Computed values

* single Cu adatom at an A step (with a square microfacet) of Zr(0001): transition-state theory on r2SCAN+rVV10 with PBEsol's prefactor (remark: this method missed its lab check on barriers; the slab's magnetism may be an artefact) k_edge per path for hopping along the step foot (T = 25 °C) 580000 s⁻¹, k_edge per path for hopping along the step foot (T = 100 °C) 1.3e+07 s⁻¹, k_edge per path for hopping along the step foot (T = 250 °C) 4.5e+08 s⁻¹, k_edge per path for hopping along the step foot (T = 400 °C) 3.2e+09 s⁻¹
* Mg diffusion in the Cu bulk: r2SCAN+rVV10 (remark: the same calculation in r2SCAN missed its lab check) activation energy of diffusion, E_a, with any defect formation energy included 1.91 eV
* Si₂Ge-back-bonded Ge dangling bond near the interface of SiO2 with strain-free Si0.25Ge0.75(001), 0.9 Å into the Si0.25Ge0.75 from interface 1, total charge 0, reaction: Ge• + H2O → Ge-OH + H: HSE06 + transition-state theory with a kT/h prefactor (remark: one path at one site in one model; the released atom ends up bonded, not free; not checked against measurements) log10(k_forward [s⁻¹]), ZPE included, at 125 °C 1.8, log10(k_forward [s⁻¹]), ZPE included, at 400 °C 6.6
* ordered Hf0.5Zr0.5O2 (Pc), lanthanum substituting for hafnium, polar orthorhombic phase, Hf and Zr in alternate (001) planes, charge +1, spin 1, about C1 symmetry, nucleus: Zr with 7 O at 2.03 to 2.28 Å, 8.3 Å from the atom with the most spin: HSE (remark: a lower, rearranged state exists; the defect's images may have set the spin's place) quadrupole interaction constant eQV_zz/h for zirconium-91 23.9 MHz, asymmetry parameter η 0.54, Voronoi atomic spin population ρ 0.008 electrons, s-orbital spin population in the atom's PAW sphere 0.002 electrons, atomic p spin population ρ_p (PAW sphere) 0.003 electrons, integrated d spin density inside the atomic PAW sphere 0.002 electrons
* bare Au(111) following chlorine adsorption, 4.6 × 10¹⁴ cm⁻² Cl added, removal of one surface atom as Au(g), 0.87 nm² supercell: RPBE//r2SCAN+rVV10 (remark: not checked against measurements; an upper bound) ΔE_rem (minimum over sites found, any ligands supplied by the surface) 2.26 eV
* RuF4* → RuF3* + F* on Al/Ru-terminated RuAl(110): rev-vdW-DF2 length of the breaking Ru-F bond in the transition state 2.43 Å, imaginary frequency of the transition state (magnitude, rigid slab) 83 cm⁻¹, net charge on the adsorbate at the saddle point (Bader partitioning) -2.19 e, ZPE correction to E_a,fwd -0.01 eV
* amorphous InGaZnO_x (In/Ga/Zn molar ratio 2/1/3), O atom (bonded to 2 In and 1 Zn; 3.99 Å from the defect) at an O vacancy (charge 0; the missing O was bonded to 3 In; nearest metals In at 1.9 Å, In at 2.0 Å, In at 2.6 Å, Ga at 2.7 Å and Ga at 3.2 Å): HSE06 on r2SCAN geometries (remark: such values missed their lab check; a learned potential made the glass) electric quadrupole coupling constant C_Q of the O-17 nucleus 4.99 MHz
* wurtzite GaN (P63mc), Mg on Ga's site next to a vacancy of N, net spin 1 μB at charge +1 and 0 μB at charge 0: HSE (remark: one charge is never the lowest (negative U); such values missed their lab check) emission linewidth at 0 K for electron capture by the +1 charge state 0.42 eV
* gas-phase dissociative ionization e⁻ + BBr3(NHMe2) → BBr3⁺ + HNMe2 + 2 e⁻: ωB97M-V//ωB97X-D3(BJ) (remark: not checked against measurements) thermochemical threshold at 0 K 11.85 eV
* GaSb (gallium(III) antimonide) (F-43m), interstitial Be at the core of the 30° Shockley partial dislocation with Ga core atoms, Burgers vector 1/6⟨112⟩, line along ⟨110⟩, glide plane (111), core structure: glide set, with its core atoms paired along the line, one defect per 17.3 Å of line: HSE06 on r2SCAN geometries (remark: the same calculation in r2SCAN missed its lab check in Si; an electronic state is unsure) segregation energy to the dislocation with E_F at VBM + 0.1 eV, sign chosen so that positive means attraction 1.12 eV, segregation energy to the dislocation with E_F at VBM + 0.69 eV, sign chosen so that positive means attraction 0.82 eV
* monoclinic hafnium dioxide, hydrogen in an interstitial position paired with titanium substituting for hafnium, total magnetic moment 0 μB for q = -1 and 1 μB for q = -2, metastable configuration at q = -1: DD-r2SCAN (remark: one charge is never the lowest (negative U); the pair isn't bound at some charges; such values missed their lab check) vertical luminescence energy for conduction-band electron capture, initial defect charge -1 1.23 eV, E_opt (vertical), electron photoionization to the conduction band from charge -2 3.43 eV
* a-In-Ga-O (cation ratio In:Ga = 3:1), In atom (with a share of the trapped electrons; neighbours O at 2.15, 2.23 and 2.44 Å; H at 1.99 Å; nearest metal In at 2.95 Å; 1.55 Å from the defect) at an O vacancy with one H 2.6 Å away (charge -1; as H on metal; the missing O was bonded to 3 In; the metals nearest to the vacant site are In at 1.6 Å, In at 2.2 Å, In at 2.5 Å, In at 2.8 Å and Ga at 3.0 Å): r²SCAN (remark: not checked against measurements; a learned potential made the glass; it may ionize in a larger cell; metals trap two of the electrons, and in HSE06 such forms are almost never as stable as charge +1; without the cell's charged background, about 0.2 eV higher per unit of positive charge; with the core hole its sign may differ) initial-state In 1s binding energy relative to the average for indium in the defect-free film 0.52 eV, initial-state contribution to the In 1s binding energy shift, referenced to the same atom with no defect present 0.14 eV
* elementary step CH2CH* + O* → CH2C* + OH* on Rh(100): harmonic transition-state theory on RPBE//rev-vdW-DF2 base-10 logarithm of the per-site forward rate constant in s⁻¹ at 200 °C and unit coverages 4.1, base-10 logarithm of the per-site forward rate constant in s⁻¹ at 300 °C and unit coverages 5.7, base-10 logarithm of the per-site forward rate constant in s⁻¹ at 400 °C and unit coverages 6.8, log10 of the reverse rate constant in s⁻¹ at 300 °C, per site at unit coverages 1.4
* MgO (magnesia), magnesium monovacancy, spin-polarized, total moment 3 μB at charge state +1 and 2 μB at charge state 0: DD-r2SCAN + one-dimensional multiphonon theory with HSE06 coupling (remark: the carrier changes its orbital on the way; from an extrapolated curve; such values missed their lab check badly, and real capture can be far faster) direct nonradiative multiphonon hole capture cross section at T = 300 K, initial charge state 0 3.6e-15 cm²
* rock-salt PbSe (Fm-3m), Pt on Pb's site: DD-RSH-CAM r_min(Pt–Se), charge state q = 0 2.51 Å, off-centre displacement of the Pt atom at charge 0 0.00 Å
* single Co adatom at an A step (with a square microfacet) of Pd(111): GGA-PBEsol (remark: the adatom is metastable, as it's lower once it enters or rearranges the surface) minimum Pd distance at the step's foot 2.40 Å, Bader charge at the step's foot 0.45 e, Hirshfeld spin moment, absolute value, at the step's foot 2.32 μB
* O vacancy with added S near the amorphous Al2O3/amorphous InGaZnO4 interface, within non-crystalline InGaZnO4, 0.7 Å from interface no. 2: HSE (remark: one site in one model; the glass itself may hold the carrier; the passivant doesn't stay bonded at the defect; includes a wider rearrangement of the stack; an unsure charge correction; its depth differs with its charge; this method missed its lab check) thermodynamic charge-state transition energy (+6/0) measured from the valence band top of amorphous InGaZnO4 2.31 eV
* RhSi (rhodium monosilicide) (Pnma), tin substituting for rhodium, chemical potentials bounded by the elemental phases or spontaneous vacancy formation, competing compounds not considered: r²SCAN (remark: not checked against measurements) solution energy of Sn under Rh-rich conditions, relative to bulk Sn 3.43 eV, solution energy of Sn under Si-rich conditions, relative to bulk Sn 1.74 eV
* amorphous InGaZnO4 surface model (OH coverage = 6.9 nm⁻²), band of the O-Zn stretch of Zn bonded to two O (mixed with the In-O stretch of O bonded to Ga, In and Zn; one mode per cell) at the reacting site after the step O-H* + O-ZnEt* → (O)2Zn* + C2H6 (earlier: ZnEt2 binds at O-H and loses Et as C2H6), 1.2 nm² surface cell: r2SCAN+rVV10 (remark: not checked against measurements; one small patch, and a learned potential made the glass; the product may have lower forms) IR intensity per cell with the field normal to the surface 28 km/mol
* Si DB (N_3 back-bonds) with added H, Si3N4 on polar GaN, near-interface, 5.1 Å from the N-face GaN (000-1) interface (interface 2) into the amorphous Si3N4: HSE (remark: one site in one model) net spin magnetic moment in charge state 0 0.00 μB
* one carbon atom introduced into the amorphous W64B20N16 structure, one cell, maximum saddle on the easiest long-range path, surrounding W at 1.95, 1.97, 2.04, 2.48 Å, zero-point energy excluded: PBEsol on rescaled r2SCAN geometries (remark: not checked against measurements; a site's energy may be too low, if the glass itself settled; a most stable site has a host atom moved to another place, and a lower one may have been missed; for H in metallic glasses such barriers are mostly above the measured ones; a learned potential made the glass) activation energy for diffusion 3.10 eV
* Si–N scission of a water-solvated silicon nitride cluster (Si(NH2)(OH)2-N(SiH3)2) by HF in combination with the H3O⁺ cation, 3 extra explicit H2O, [preassociated etchant] = 1 M, associative mechanism: PBE0-D3(BJ)/SMD//B3LYP-D4 (remark: this method missed its lab check) reactant-complex free energy at 25 °C, referenced to the free reactants -24.7 kJ/mol
* SiI3OCH(CH2N(CH3)2)(CH3) adsorbed on Ni/Si-terminated NiSi(111) precovered with 10.4 O per nm², supercell area of 1.54 nm²: rev-vdW-DF2 (remark: the surface itself rearranges; the layer rearranges into a lower form than its reference; an adsorbed state may be short-lived; the layer has a lower arrangement that the search missed; may include a further rebuilding of the surface) shortest N–Si bond length between adsorbate and surface 1.97 Å, longest C–C bond in the adsorbed species 1.53 Å, longest C-N bond length in the adsorbate 1.51 Å, C-O bond length of the adsorbed species 1.45 Å, O-Si bond length of the adsorbed species 1.63 Å, longest Si-I bond length in the adsorbate 2.48 Å
* SnO2 (stannic oxide) (P4_2/mnm), rutile structure, shear on the (110) plane in the [001] direction, remaining stresses relaxed to zero: r²SCAN length of the most stretched Sn–O bond at 17.5% shear strain 2.120 Å, length of the most stretched Sn–O bond at 21% shear strain 2.149 Å, length of the most stretched Sn–O bond at 24.5% shear strain 2.190 Å, length of the most stretched Sn–O bond at 28% shear strain 2.247 Å, length of the most stretched Sn–O bond at 31.5% shear strain 2.322 Å